Calculations on a single gas-phase pair of neutral Si and Mn atoms (most stable electronic state found within the spin-unrestricted approach) with scalar-relativistic CCSD(T) (remark: unlike r2SCAN's) yield a N_α − N_β at R = 1 Å of 1.
With scalar-relativistic MP2, we obtain for a single gas-phase pair of neutral Si and Sr atoms (most stable electronic state found within the spin-unrestricted approach) (remark: unlike r2SCAN's) a N_α − N_β at R = 0.7 Å of 0.00.
With scalar-relativistic CCSD(T), we obtain for a single gas-phase pair of neutral Ar and Re atoms (most stable electronic state found within the spin-unrestricted approach) (remark: unlike r2SCAN's) a N_α − N_β at R = 0.9 Å of 1 and a N_α − N_β at R = 1.8 Å of 5.
Calculations on a single gas-phase pair of neutral Cu and Ga atoms (most stable electronic state found within the spin-unrestricted approach) with scalar-relativistic Hartree-Fock (remark: unlike r2SCAN's) yield a N_α − N_β at R = 0.9 Å of 4, a N_α − N_β at R = 1 Å of 4, a N_α − N_β at R = 1.4 Å of 2, a N_α − N_β at R = 1.5 Å of 2, a N_α − N_β at R = 1.6 Å of 2 and a N_α − N_β at R = 1.8 Å of 2.
With scalar-relativistic r2SCAN, we obtain for a single gas-phase pair of neutral He and Ge atoms (most stable electronic state found within the spin-unrestricted approach) a N_α − N_β at R = 2.2 Å of 2 and a N_α − N_β at R = 2.4 Å of 2.
Calculations on a single gas-phase pair of neutral Mg and Cu atoms (most stable electronic state found within the spin-unrestricted approach) with scalar-relativistic r2SCAN yield a N_α − N_β at R = 2 Å of 1 and a N_α − N_β at R = 2.2 Å of 1.
With scalar-relativistic r2SCAN, we obtain for a single gas-phase pair of neutral Sn and Bi atoms (most stable electronic state found within the spin-unrestricted approach) a N_α − N_β at R = 1 Å of 1, a N_α − N_β at R = 1.1 Å of 1, a N_α − N_β at R = 1.2 Å of 1, a N_α − N_β at R = 1.3 Å of 1, a N_α − N_β at R = 1.4 Å of 1 and a N_α − N_β at R = 1.5 Å of 1.
With scalar-relativistic CCSD(T), we obtain for a single gas-phase pair of neutral Fe and Rh atoms (most stable electronic state found within the spin-unrestricted approach) (remark: unlike r2SCAN's) a N_α − N_β at R = 0.9 Å of 1 and a N_α − N_β at R = 1.4 Å of 1.
Calculations on an isolated pair of neutral W and Hg atoms (lowest electronic state found, spin-unrestricted) with scalar-relativistic Hartree-Fock (remark: unlike r2SCAN's) yield a N_α − N_β at R = 0.6 Å of 4, a N_α − N_β at R = 0.7 Å of 4, a N_α − N_β at R = 1.5 Å of 6, a N_α − N_β at R = 1.6 Å of 6 and a N_α − N_β at R = 1.8 Å of 6.
Calculations on a single gas-phase pair of neutral Se and Pb atoms (most stable electronic state found within the spin-unrestricted approach) with scalar-relativistic PBE0 (remark: unlike r2SCAN's) yield a N_α − N_β at R = 0.5 Å of 2.
With scalar-relativistic LDA, we obtain for a single gas-phase pair of neutral O and V atoms (most stable electronic state found within the spin-unrestricted approach) (remark: unlike r2SCAN's) a N_α − N_β at R = 0.6 Å of 1.
With scalar-relativistic r2SCAN, we obtain for a single gas-phase pair of neutral Te and Au atoms (most stable electronic state found within the spin-unrestricted approach) a N_α − N_β at R = 1.5 Å of 1, a N_α − N_β at R = 1.6 Å of 1, a N_α − N_β at R = 1.8 Å of 1, a N_α − N_β at R = 2 Å of 1, a N_α − N_β at R = 2.2 Å of 1 and a N_α − N_β at R = 2.4 Å of 1.
Calculations on a single gas-phase pair of neutral Se and Pd atoms (most stable electronic state found within the spin-unrestricted approach) with scalar-relativistic r2SCAN yield a N_α − N_β at R = 0.4 Å of 2, a N_α − N_β at R = 0.45 Å of 0.00, a N_α − N_β at R = 0.5 Å of 0.00, a N_α − N_β at R = 0.6 Å of 0.00, a N_α − N_β at R = 0.7 Å of 0.00 and a N_α − N_β at R = 0.8 Å of 0.00.
Calculations on a single gas-phase pair of neutral Sb and W atoms (most stable electronic state found within the spin-unrestricted approach) with scalar-relativistic r2SCAN yield a N_α − N_β at R = 1.8 Å of 3 and a N_α − N_β at R = 2 Å of 3.
Calculations on a single gas-phase pair of neutral Ne and Cl atoms (most stable electronic state found within the spin-unrestricted approach) with scalar-relativistic r2SCAN yield a N_α − N_β at R = 0.125 Å of 3, a N_α − N_β at R = 0.15 Å of 3, a N_α − N_β at R = 0.2 Å of 3, a N_α − N_β at R = 0.25 Å of 3, a N_α − N_β at R = 0.3 Å of 3 and a N_α − N_β at R = 0.45 Å of 1.
With scalar-relativistic ωB97M-V, we obtain for an isolated pair of neutral I and Xe atoms (lowest electronic state found, spin-unrestricted) (remark: unlike r2SCAN's) a N_α − N_β at R = 0.6 Å of 3.
Calculations on a single gas-phase pair of neutral He and Tl atoms (most stable electronic state found within the spin-unrestricted approach) with scalar-relativistic r2SCAN yield a N_α − N_β at R = 1.4 Å of 1, a N_α − N_β at R = 1.5 Å of 1, a N_α − N_β at R = 1.6 Å of 1, a N_α − N_β at R = 1.8 Å of 1, a N_α − N_β at R = 2 Å of 1 and a N_α − N_β at R = 2.2 Å of 1.
Calculations on an isolated pair of neutral Ge and Cd atoms (lowest electronic state found, spin-unrestricted) with scalar-relativistic r2SCAN yield a N_α − N_β at R = 0.8 Å of 0.00, a N_α − N_β at R = 0.9 Å of 0.00, a N_α − N_β at R = 1 Å of 2, a N_α − N_β at R = 1.1 Å of 2, a N_α − N_β at R = 1.2 Å of 2 and a N_α − N_β at R = 1.3 Å of 2.
With scalar-relativistic r2SCAN, we obtain for a single gas-phase pair of neutral V and Se atoms (most stable electronic state found within the spin-unrestricted approach) a N_α − N_β at R = 0.25 Å of 1, a N_α − N_β at R = 0.3 Å of 1, a N_α − N_β at R = 0.35 Å of 1, a N_α − N_β at R = 0.4 Å of 1, a N_α − N_β at R = 0.45 Å of 1 and a N_α − N_β at R = 0.5 Å of 1.
Calculations on a single gas-phase pair of neutral Mg and Rh atoms (most stable electronic state found within the spin-unrestricted approach) with scalar-relativistic PBE0 (remark: unlike r2SCAN's) yield a N_α − N_β at R = 0.6 Å of 3.
Calculations on an isolated pair of neutral Ca and Ta atoms (lowest electronic state found, spin-unrestricted) with scalar-relativistic r2SCAN yield a N_α − N_β at R = 1.3 Å of 3, a N_α − N_β at R = 1.4 Å of 3, a N_α − N_β at R = 1.5 Å of 3, a N_α − N_β at R = 1.6 Å of 3, a N_α − N_β at R = 1.8 Å of 5 and a N_α − N_β at R = 2 Å of 5.
With scalar-relativistic Hartree-Fock, we obtain for a single gas-phase pair of neutral Ga and Ag atoms (most stable electronic state found within the spin-unrestricted approach) (remark: unlike r2SCAN's) a N_α − N_β at R = 0.45 Å of 2, a N_α − N_β at R = 1 Å of 4, a N_α − N_β at R = 1.4 Å of 2, a N_α − N_β at R = 1.5 Å of 2, a N_α − N_β at R = 1.6 Å of 2 and a N_α − N_β at R = 1.8 Å of 2.
Calculations on a single gas-phase pair of neutral Cu and Pb atoms (most stable electronic state found within the spin-unrestricted approach) with scalar-relativistic r2SCAN yield a N_α − N_β at R = 0.4 Å of 3, a N_α − N_β at R = 0.45 Å of 1, a N_α − N_β at R = 0.5 Å of 1, a N_α − N_β at R = 0.6 Å of 1, a N_α − N_β at R = 0.7 Å of 1 and a N_α − N_β at R = 0.8 Å of 1.
With scalar-relativistic CCSD(T), we obtain for a single gas-phase pair of neutral Cs and Bi atoms (most stable electronic state found within the spin-unrestricted approach) (remark: unlike r2SCAN's) a N_α − N_β at R = 0.7 Å of 4 and a N_α − N_β at R = 0.8 Å of 4.
Calculations on a single gas-phase pair of neutral As and Os atoms (most stable electronic state found within the spin-unrestricted approach) with scalar-relativistic Hartree-Fock (remark: unlike r2SCAN's) yield a N_α − N_β at R = 0.35 Å of 3, a N_α − N_β at R = 0.9 Å of 3, a N_α − N_β at R = 1 Å of 3 and a N_α − N_β at R = 2 Å of 5.
With scalar-relativistic MP2, we obtain for a single gas-phase pair of neutral Ir and Pb atoms (most stable electronic state found within the spin-unrestricted approach) (remark: unlike r2SCAN's) a N_α − N_β at R = 0.45 Å of 3.
With scalar-relativistic PBE0, we obtain for a single gas-phase pair of neutral Y and Te atoms (most stable electronic state found within the spin-unrestricted approach) (remark: unlike r2SCAN's) a N_α − N_β at R = 1.6 Å of 1.
With scalar-relativistic r2SCAN, we obtain for an isolated pair of neutral Ca and Sb atoms (lowest electronic state found, spin-unrestricted) (remark: spin-contaminated, so the true ground state's may differ) a N_α − N_β at R = 0.25 Å of 1.
With scalar-relativistic r2SCAN, we obtain for an isolated pair of neutral Se and Mo atoms (lowest electronic state found, spin-unrestricted) (remark: spin-contaminated, so the true ground state's may differ) a N_α − N_β at R = 0.3 Å of 0.00, a N_α − N_β at R = 1.2 Å of 0.00, a N_α − N_β at R = 1.4 Å of 0.00, a N_α − N_β at R = 1.5 Å of 0.00 and a N_α − N_β at R = 1.6 Å of 0.00.
Calculations on an isolated pair of neutral Sr and Pd atoms (lowest electronic state found, spin-unrestricted) with scalar-relativistic LDA (remark: unlike r2SCAN's) yield a N_α − N_β at R = 0.45 Å of 2, a N_α − N_β at R = 0.6 Å of 0.00 and a N_α − N_β at R = 0.7 Å of 0.00.
With scalar-relativistic CCSD(T), we obtain for an isolated pair of neutral Zn and Sr atoms (lowest electronic state found, spin-unrestricted) (remark: unlike r2SCAN's) a N_α − N_β at R = 2.4 Å of 0.00 and a N_α − N_β at R = 2.6 Å of 0.00.
Calculations on a single gas-phase pair of neutral Cu and Y atoms (most stable electronic state found within the spin-unrestricted approach) with scalar-relativistic LDA (remark: unlike r2SCAN's) yield a N_α − N_β at R = 2 Å of 0.00.